Simulation summary

At the DFT-r2SCAN level, ScGaO3 (Pnma, #62) (temperature: 300) shows a LTC in the direction of easiest heat flow at 300 K from the phonon Boltzmann equation at the r2SCAN level of 5.47 W/(m·K), an isotopically pure average lattice thermal conductivity at 300 K (r2SCAN, BTE) of 5.02 W/(m·K), a four-phonon scattering rate of heat-carrying phonons normalized to their total rate at 300 K (Boltzmann equation, r2SCAN functional) of 9.8 %, a thermal-conductivity-weighted median phonon mean free path at 300 K from r2SCAN BTE calculations of 19.0 nm, an aa component of the lattice thermal conductivity tensor at 300 K (BTE with r2SCAN force constants) of 5.47 W/(m·K) and a component of the lattice thermal conductivity tensor along b at 300 K (DFT-r2SCAN, BTE) of 4.70 W/(m·K).
According to r2SCAN+rVV10, ZnAlAsTe (R3m, #160) has a LTC in the direction of easiest heat flow at 300 K from the phonon Boltzmann equation at the r2SCAN level of 25.59 W/(m·K).
At the DFT-r2SCAN level, BaZn(CO3)F2 (P63/m, #176) shows a LTC in the direction of easiest heat flow at 300 K from the phonon Boltzmann equation at the r2SCAN level of 1.98 W/(m·K).
According to DFT-r2SCAN, Ba4Nb2O9 (P-6, #174) (temperature: 300) has a LTC in the direction of easiest heat flow at 300 K from the phonon Boltzmann equation at the r2SCAN level of 1.31 W/(m·K), an isotopically pure average lattice thermal conductivity at 300 K (r2SCAN, BTE) of 1.32 W/(m·K), a four-phonon scattering rate of heat-carrying phonons normalized to their total rate at 300 K (Boltzmann equation, r2SCAN functional) of 11.1 %, a thermal-conductivity-weighted median phonon mean free path at 300 K from r2SCAN BTE calculations of 39.5 nm, an aa component of the lattice thermal conductivity tensor at 300 K (BTE with r2SCAN force constants) of 1.31 W/(m·K) and a component of the lattice thermal conductivity tensor along b at 300 K (DFT-r2SCAN, BTE) of 1.31 W/(m·K).
At the DFT-r2SCAN level, YAuS2 (P63/mmc) shows a LTC in the direction of easiest heat flow at 300 K from the phonon Boltzmann equation at the r2SCAN level of 4.87 W/(m·K) and a r2SCAN isotope effect P = (κ_pure − κ_nat)/κ_nat on the lattice thermal conductivity at 300 K of 0.23 %.
At the r2SCAN+rVV10 level, Sr3AlAs3 (Cmce) shows a LTC in the direction of easiest heat flow at 300 K from the phonon Boltzmann equation at the r2SCAN level of 2.09 W/(m·K).
At the DFT-r2SCAN level, InGaSnO5 (P2/m) shows a LTC in the direction of easiest heat flow at 300 K from the phonon Boltzmann equation at the r2SCAN level of 24.30 W/(m·K).
At the r2SCAN+rVV10 level, Sr2AsCl (R-3m, #166) shows a LTC in the direction of easiest heat flow at 300 K from the phonon Boltzmann equation at the r2SCAN level of 2.08 W/(m·K).
According to DFT-r2SCAN, WFeSi (F-43m, #216) has a LTC in the direction of easiest heat flow at 300 K from the phonon Boltzmann equation at the r2SCAN level of 37.99 W/(m·K).
According to DFT-r2SCAN, La2Sn2O7 (Fd-3m, #227) (temperature: 300) has a LTC in the direction of easiest heat flow at 300 K from the phonon Boltzmann equation at the r2SCAN level of 7.36 W/(m·K), an isotopically pure average lattice thermal conductivity at 300 K (r2SCAN, BTE) of 7.39 W/(m·K), a four-phonon scattering rate of heat-carrying phonons normalized to their total rate at 300 K (Boltzmann equation, r2SCAN functional) of 6.2 %, a thermal-conductivity-weighted median phonon mean free path at 300 K from r2SCAN BTE calculations of 104.9 nm, an aa component of the lattice thermal conductivity tensor at 300 K (BTE with r2SCAN force constants) of 7.36 W/(m·K) and a component of the lattice thermal conductivity tensor along b at 300 K (DFT-r2SCAN, BTE) of 7.36 W/(m·K).
At the r2SCAN+rVV10 level, MgGa2SnAs4 (I-42m, #121) shows a LTC in the direction of easiest heat flow at 300 K from the phonon Boltzmann equation at the r2SCAN level of 16.33 W/(m·K) and an increase in lattice thermal conductivity on isotopic purification at 300 K (dispersion-corrected r2SCAN) of 1.98 %.
At the DFT-r2SCAN level, AgCuZnSiTe4 (I-4, #82) (temperature: 300) shows a LTC in the direction of easiest heat flow at 300 K from the phonon Boltzmann equation at the r2SCAN level of 3.28 W/(m·K), an isotopically pure average lattice thermal conductivity at 300 K (r2SCAN, BTE) of 3.22 W/(m·K), a four-phonon scattering rate of heat-carrying phonons normalized to their total rate at 300 K (Boltzmann equation, r2SCAN functional) of 18.1 %, a thermal-conductivity-weighted median phonon mean free path at 300 K from r2SCAN BTE calculations of 99.0 nm, an aa component of the lattice thermal conductivity tensor at 300 K (BTE with r2SCAN force constants) of 3.28 W/(m·K) and a component of the lattice thermal conductivity tensor along b at 300 K (DFT-r2SCAN, BTE) of 3.28 W/(m·K).